Calculated properties

MoRuN2 (space group P-6m2)
functional: DFT (PBE)
ρ: 9.114 g/cm3
⟨d_NN⟩: 2.145 angstrom
a: 2.874 angstrom
c: 5.734 angstrom
avg. NN distance at the Ru site (6 neighbors): 2.298 angstrom

Sr2HfNbO6 (space group P4/mmm)
functional: DFT (PBEsol)
ρ: 6.744 g/cm3
⟨d_NN⟩: 2.190 angstrom
a: 4.053 angstrom
c: 8.133 angstrom
avg. NN distance at the Nb site (6 neighbors): 2.021 angstrom